{"compound": "[Mn(NH₃)(H₂O)₅]³⁺ in aqueous solution", "system": "octahedral environment, total spin 2", "method": "B3LYP-D4/C-PCM with 12 explicit outer waters", "mean bond length from Mn to ammonia [Å]": 2.015, "mean bond length from Mn to water [Å]": 2.067, "number of hydrogen bonds donated to the outer waters": 11, "number of hydrogen bonds accepted from the outer waters": 2}